Computed values

AlZnLa3 (Cmcm, no. 63) was studied in r2SCAN meta-GGA, where its Zn local moment equals -0.04 μ_B.